formula & system & functional & remark & base-10 logarithm of the diffusivity in m²/s at 25 °C & base-10 logarithm of the diffusivity in m²/s at 100 °C & base-10 logarithm of the diffusivity in m²/s at 400 °C \\
\hline
an extra C atom in amorphous TiN & mean over cells, no tunneling & r2SCAN + harmonic transition-state theory & not checked against measurements; a site's energy may be too low, if the glass itself settled; a most stable site has a host atom moved to another place, and a lower one may have been missed; leaves out a cell with no converged saddle; for H in metallic glasses such barriers are mostly above the measured ones; a learned potential made the glass; may be off by several orders of magnitude & -73.3 & -59.9 & -36.2 \\